DFT results

## In0.125Al0.875N/AlN on AlN(0001)
HSE06 with spin–orbit coupling results
remark: this method failed a lab check: barrier for holes
hole barrier from the first layer into the second: 0.306 eV

## P213 ZrOS(110) on F-43m ScAuSn(110)
r2SCAN+rVV10 with HSE06 band edges results
valence offset (film less substrate): -2.89 eV
conduction offset (film less substrate): 0.434 eV

## I4/mmm Pt2Si(112) on I4/mcm Fe2B(101)
r2SCAN+rVV10 results
work of separation: 3.43 J/m²
shortest distance across: 2.17 Å
contact potential: 1.05 eV

## R-3m PdCoO2(01-15) on P-6m2 MoC(10-10)
r2SCAN+rVV10 results
work of separation: 3.44 J/m²
shortest distance across: 1.43 Å
contact potential: -1.03 eV

## cubic Ta(110)/hexagonal InN(0001)A, lattice match 2
r2SCAN+rVV10 results
shortest distance across: 2.03 Å
interface dipole: 0.123 eV

## rhombohedral NiS(022̄1)/cubic InP(110)
r2SCAN+rVV10 results
shortest distance across: 2.19 Å
interface dipole: 0.546 eV

## R-3c Cr2O3(01-12) on I-4 ZnGa2S4(100)
r2SCAN+rVV10 with HSE06 band edges results
valence offset (film less substrate): 1.34 eV
conduction offset (film less substrate): 2.31 eV

## orthorhombic CoB(110)/cubic MgTe₂(110)
r2SCAN+rVV10 results
shortest distance across: 2.23 Å
interface dipole: 0.782 eV

## orthorhombic FeAs₂(101)/cubic Ba₂MgWO₆(100) stack
r2SCAN+rVV10 with HSE06 band edges results
valence offset (film less substrate): 2.75 eV
conduction offset (film less substrate): -0.217 eV

## Ga₀.₇₅In₀.₂₅P/GaP₀.₆₈₇₅As₀.₃₁₂₅ heterojunction on a (001) GaAs₀.₅₆₂₅P₀.₄₃₇₅ substrate
HSE06 with spin–orbit coupling results
electron barrier from the first layer into the second: -0.0412 eV
hole barrier from the first layer into the second: -0.191 eV
computed first layer's gap: 2.16 eV
computed second layer's gap: 1.93 eV

## HfV on amorphous Al2O3
r2SCAN with HSE06 band edges results
remark: a learned potential made the glass; doubtful
hole barrier: 4.75 eV

## P21/m TiS3(001) on Cmcm InI(010)
r2SCAN+rVV10 results
work of separation: 0.341 J/m²
shortest distance across: 3.44 Å
interface dipole: 0.262 eV

## Fm-3m PbS(100) on Cmme Pb2OClF(001), fit 2
r2SCAN+rVV10 results
work of separation: 0.429 J/m²
shortest distance across: 2.36 Å
interface dipole: -0.308 eV

## cubic Ge(110)/orthorhombic YScO₃(001)
r2SCAN+rVV10 results
work of separation: 1.54 J/m²
shortest distance across: 1.93 Å
interface dipole: 1.41 eV

## TiTe₂ contact to single-layer MoSSe (S side down)
r2SCAN+rVV10 results
unrelaxed work of separation: 0.277 J/m²
spacing: 3.51 Å
work function of the contact: 5.03 eV
change of vacuum level on adding the sheet: -0.700 eV

## Pm-3m Sc3InN(110) on Ibam Ba2ZnAs2(010)
r2SCAN+rVV10 with HSE06 band edges results
remark: this method failed a lab check: a barrier's change between two metals on one substrate
electron barrier: 0.138 eV
hole barrier: 0.978 eV

## hexagonal Zn(0001)/cubic Ta(110), lattice match 2
r2SCAN+rVV10 results
work of separation: 3.29 J/m²
shortest distance across: 2.74 Å
contact potential: -0.586 eV

## orthorhombic Cu₂SnTe₃(010) deposited on orthorhombic PtO₂(010)
r2SCAN+rVV10 with HSE06 band edges results
remark: this method failed a lab check: a barrier's change between two metals on one substrate
electron barrier: 0.675 eV
hole barrier: 1.44 eV

## cubic PbSe(110)/cubic ScPtSb(110)
r2SCAN+rVV10 results
work of separation: 1.61 J/m²
shortest distance across: 2.67 Å
interface dipole: -0.297 eV

## cubic MgO(100)/tetragonal SnO(001)
r2SCAN+rVV10 results
work of separation: 0.286 J/m²
shortest distance across: 3.53 Å
interface dipole: -0.331 eV

## Fddd TiSi2(010) on Fd-3m C(100)
r2SCAN+rVV10 results
shortest distance across: 1.87 Å
interface dipole: -0.826 eV

## P42/nmc HfO2(100) on P21/c TaON(100), fit 2
r2SCAN+rVV10 results
work of separation: 1.52 J/m²
shortest distance across: 1.82 Å
interface dipole: -1.06 eV

## cubic La₂O₃(110)/rhombohedral KTbS₂(101̄1)
r2SCAN+rVV10 results
work of separation: 0.751 J/m²
shortest distance across: 2.26 Å
interface dipole: -1.67 eV

## cubic Cu(100)/orthorhombic CuTe(001), lattice match 2
r2SCAN+rVV10 results
work of separation: 1.12 J/m²
shortest distance across: 2.66 Å
contact potential: -0.0316 eV